formula, system, theory, remark, "E_B(Zn 2p3/2) (adsorbate-free surface E_vac = 0, calibrated to one experimental line) [eV]"
"hydroxylated wurtzite ZnO(0001), with 5.6 bridging OH per nm²", "surface Zn atom (bonded to 4 O; 1.3 Å below the adsorbate-free surface's top heavy atom) beside the adsorbed product of the step OH* + CF3COOH → O2CCF3* + H2O, coverage 0.92 per nm²", HSE06 ΔSCF on r2SCAN+rVV10 geometries, "its lab check passed, but had no case like this; the slab has an unscreened polarization field; the slab's own field lowers the top's lines by roughly 0.2 eV against the substrate's; its calibration, in a metal, may not carry over; the product may have lower forms", 1024.80
a-InGaZnO4 (6.9 OH/nm²), "surface Zn atom (bonded to 4 O; 2.6 Å below the adsorbate-free surface's top heavy atom) beside intact adsorbed ZnCl2, surface coverage 0.86 nm⁻²", r2SCAN ΔSCF on r2SCAN+rVV10 geometries, "its lab check passed, but had no case like this; one small patch, and a learned potential made the glass; the surface is metastable, as it has a lower form; its calibration, in a metal, may not carry over; a bond of the surface opens", 1025.89